{"formula": "Y3Fe2B2N3", "sg": "I4/mmm", "xc": "DFT-PBEsol", "bulk modulus B0 [GPa]": 198}